compound  space group  functional  result
Nb3Te  Pm-3n  DFT (r2SCAN)  mean Bader charge (Nb) 0.39 e; mean Bader charge (Te) -1.17 e
Na3Fe(NH3)(CN)5·7H2O  P-1  r²SCAN+rVV10  mean Bader charge (Na) 0.90 e; mean Bader charge (Fe) 1.08 e; mean Bader charge (C) 0.82 e; mean Bader charge (O) -1.25 e; mean Bader charge (N) -1.48 e; mean Bader charge (H) 0.58 e
Ni₂HfGa  No. 225  DFT (r2SCAN)  mean Bader charge (Ni) -0.75 e; mean Bader charge (Hf) 1.57 e; mean Bader charge (Ga) -0.07 e
TaSe₄  No. 124  DFT (r2SCAN)  mean Bader charge (Ta) 1.71 e; mean Bader charge (Se) -0.43 e